DFT results

According to HSE06 ΔSCF on r²SCAN+rVV10 geometries, a surface Si atom (bonded to 3 Si, and to C of the adsorbate; 1.3 Å below the adsorbate-free surface's top heavy atom) beside reacted CO (inserted into a surface Si-Si bond) on Si(111)-2×2 with adatoms plus rest atoms, clean (coverage 0.65 per nm²) (remark: the real surface's full reconstruction is left out; other products may be lower) has a Si 2p3/2 BE (vs. E_vac of the adsorbate-free surface, one-point calibration to experiment) of 104.25 eV and a Si 2p3/2 BE shift from the substrate signal of 0.15 eV. At the r²SCAN with half a core hole level, an O atom (of a hydroxyl; neighbours In at 2.24 Å (which has 6 O), In at 2.37 Å (6 O), In at 2.46 Å (6 O); H at 0.971 Å; 0.97 Å from the defect) at interstitial H (charge +1; as a hydroxyl; nearest metals In at 2.7 Å, Zn at 2.7 Å, In at 2.8 Å, In at 2.9 Å and In at 3.2 Å) in indium zinc oxide (amorphous, 5 In per 1 Zn) (1 eV broadening, energy scale calibrated to ZnO's measured peak) (remark: such values missed their lab check; a learned potential made the glass; includes a lasting rearrangement of the glass) shows an oxygen K-edge photoabsorption onset (defined by σ reaching 0.25 Mb) of 533.33 eV, a centroid energy of the O K-edge absorption spectrum between 528 and 548 eV of 539.48 eV, a position of the 1st of 2 absorption peaks at the O K edge of 535.8 eV and a hν at the 2nd of 2 O K-edge absorption maxima of 539.5 eV. At the r²SCAN level, an O atom (bonded to 4 In; 3.21 Å from the defect) at an O vacancy holding one H (charge +1; as H on metal; the missing O was bonded to 2 In and 1 Ga; nearest metals Ga at 2.0 Å, In at 2.3 Å, In at 2.7 Å, Zn at 3.7 Å and Ga at 3.8 Å) in a-InGaZnO (In:Ga:Zn = 10:1:1) (remark: not checked against measurements; a learned potential made the glass; without the cell's charged background, about 0.2 eV higher per unit of positive charge; with the core hole its sign may differ) shows an O 1s binding energy shift without final-state effects, relative to the O average in the defect-free film of 0.96 eV and an initial-state chemical shift of the O 1s XPS binding energy from the same atom's defect-free value of 0.32 eV. According to HSE06 on r²SCAN+rVV10 geometries, polar orthorhombic (Pca21) HfO2 with La on 12.5% of the cation sites and compensating vacancies on 3.12% of the O sites (clamped to the polar phase's (111) plane at 0% biaxial strain, in its own lowest orientation, one quasi-random Hf28La4O62 cell) (remark: not checked against measurements) has an energy above the polar Pca2_1 film of 0.0 meV per formula unit. According to HSE, a vacancy–N defect pair (VZn–NO) in InGaZnO4 (indium gallium zinc oxide) (space group P2/m) (with its cations ordered, on the O site with 2 Ga + 2 Zn neighbours at a mean 1.99 Å, net spin 2 μB at charge +1 and 1 μB at charge 0) (remark: one charge is never the lowest (negative U)) has a configuration coordinate displacement ΔQ for the +1/0 transition of 2.95 amu^½ Å and a maximum displacement of any atom between the q = +1 and q = 0 geometries of 0.17 angstrom. According to HSE06 (partly with r²SCAN force constants) + T-matrix and Boltzmann transport, interstitial As in monoclinic HfO2 (space group P21/c) (charge +3, no free-carrier scattering, 1e20 defects/cm³) (remark: the same calculation in r2SCAN missed its lab check on dopants that give free carriers; the defect's scattering is probably a little low; the host's anharmonic force constants fit less well than usual) has an average defect scattering rate of 1.5 THz phonons from the force-constant difference alone of 7.1 ns⁻¹, an average defect scattering rate of 2 THz phonons from the force-constant difference alone of 30 ns⁻¹, an average defect scattering rate of 3 THz phonons from the force-constant difference alone of 120 ns⁻¹, an average defect scattering rate of 4 THz phonons from the force-constant difference alone of 150 ns⁻¹, an average defect scattering rate of 6 THz phonons from the force-constant difference alone of 170 ns⁻¹ and an average defect scattering rate of 8 THz phonons from the force-constant difference alone of 200 ns⁻¹. According to HSE06 ΔSCF on r²SCAN geometries, an O atom (neighbours Zn at 1.98 Å (which has 4 O), Zn at 2.05 Å (4 O), Zn at 2.05 Å (4 O), In at 2.22 Å (5 O); 2.46 Å from the defect) at an O vacancy (charge +2; the missing O was bonded to 1 In and 3 Zn; nearest metals Zn at 2.2 Å, In at 2.3 Å, Zn at 2.3 Å, Zn at 2.5 Å and Zn at 3.3 Å) in amorphous In-Zn oxide (In:Zn = 1:5) (remark: not checked against measurements; a learned potential made the glass; without the cell's charged background, about 0.2 eV higher per unit of positive charge) has an O 1s core-level shift (CLS) from the mean O binding energy in the pristine film of 0.38 eV. According to r²SCAN, an isolated [110] nanowire with a diameter of 0.44 nm, made of Os2Al3 intermetallic (space group I4/mmm) (5 atoms per repeat, as Al3Os2) (remark: this method missed its lab check on elements' work functions; partly reconstructed from the ideal cut; magnetic here, unlike the bulk, perhaps spuriously) has a work function of 4.15 eV. According to HSE06 on r²SCAN geometries, an In atom (bonded to 6 O; 2.70 Å from the defect) at interstitial H (charge -1; as a hydroxyl; nearest metals Zn at 2.5 Å, Zn at 2.5 Å, In at 2.7 Å, In at 2.9 Å and Zn at 3.0 Å) in indium zinc oxide (amorphous, 1 In per 2 Zn) (remark: such values missed their lab check, which had only other elements; a learned potential made the glass; it may ionize in a larger cell; metals trap two of the electrons, and in HSE06 such forms are almost never as stable as charge +1; includes a lasting rearrangement of the glass) has a quadrupole coupling constant C_Q of ¹¹⁵In of 300 MHz. According to optB88-vdW//rev-vdW-DF2, the reaction C6H6* → cyclo[CCHCHCHCHCH]* + H* on Si-terminated Mo3Si(110) precovered with 17.7 Si per nm² (1.35 nm² cell) (remark: the same calculation in rev-vdW-DF2 missed its lab check on clean surfaces' barriers; the search may have missed a lower arrangement of the layer) has a transition-state energy relative to the adsorbed reactant of 1.20 eV, an apparent activation energy relative to the gas-phase reactant of 0.45 eV and a change in transition-state energy from the clean surface, with both energies relative to the gas of -0.03 eV. At the HSE level, a Ge dangling bond (backed by three Si) with added OH near the interface of SiO2 on relaxed Si0.75Ge0.25(001) (0.6 Å into the Si0.75Ge0.25 from interface 2) (remark: one site in one model; the passivant doesn't stay bonded at the defect; the defect moves or rebonds away from this site; its rebonding leaves an atom further out short of a bond; its depth differs with its charge; this method missed its lab check) shows an isotropic HFCC (73Ge) of the atom with the largest spin population, charge state -1 of -217.8 MHz. At the ωB97M-V//ωB97X-D3(BJ) level, the gas-phase ion-pair formation e⁻ + ScH(NMe2)2 → ScH(NMe2)⁻ + NMe2⁺ (rearranged) + e⁻ (remark: not checked against measurements) shows a 0 K thermochemical limit for the reaction of 8.98 eV. According to rev-vdW-DF2, HCO adsorbed on the (321) face of molybdenum with an existing adlayer of 1.8 acac/nm² (1.67 nm² cell, acac: acetylacetonate) (remark: this method missed its lab check on clean surfaces; the layer has a lower arrangement that the search missed) has a formation energy w.r.t. CH4(g) + H2O(g) + H2(g) of 0.17 eV. According to harmonic transition-state theory on optB88-vdW//rev-vdW-DF2, the reaction Rh(CH3C(O)CHC(CH2)O)(acac)2* → Rh(acac)2* + CH3C(O)CHC(CH2)O* on Rh(111) precovered with 23.5 B per nm² (1.57 nm² cell, acac: acetylacetonate) (remark: the same calculation in rev-vdW-DF2 missed its lab check on clean surfaces' barriers; the surface itself rearranges; the layer rearranges into a higher form than its reference, and a lower one may exist; the layer has a lower arrangement that the search missed; counts from the reactant's rearranged layer; the search may have missed a lower arrangement of the layer) has a log10 of the site-normalized backward rate constant in s⁻¹ at unit coverages, 300 °C of -11.2. At the PBEsol on r²SCAN geometries level, a primary Se recoil in WSe2 (tungsten selenide) (2H polytype, bonded to 3 W, 150-atom cell at 0 K, at r2SCAN+rVV10's lattice, kicked along [0.7 0.3 -1 0.48], 31° from pointing at a bonded neighbour, on a line that passes 0.9 Å from the Se atom 4.6 Å ahead, one trajectory after a recoil of 67.5 eV) (remark: not checked against measurements) shows a stored energy of the relaxed damage of 6.25 eV. At the RPBE//rev-vdW-DF2 level, the reaction SiHCl3* → SiCl3* + H* on Si-terminated PtSi(011) (axes b < a < c) precovered with 3.8 CH3 per nm² (1.58 nm² cell) (remark: the reactant is unbound in this method, so this means little) shows a transition-state energy relative to the adsorbed reactant of 0.25 eV.